compound	system	functional	remark	result
hydroxylated m-ZrO2(-111) with 4.5 bridging OH/nm²	reaction EtOH → OEt* + H* (by O-H scission; EtOH = ethanol), 1.33 nm² of surface per supercell	r2SCAN+rVV10	-	interatomic distance across the newly formed H–O bond in the relaxed product 1.00 Å; interatomic distance across the newly formed O–Zr bond in the relaxed product 2.05 Å
dissociative (e,2e) ionization of gas-phase GeO(OH) to OH⁺ and neutral GeO	-	CCSD(T)//ωB97X-D3(BJ)	not checked against measurements	thermochemical reaction threshold ΔE(0 K) 14.46 eV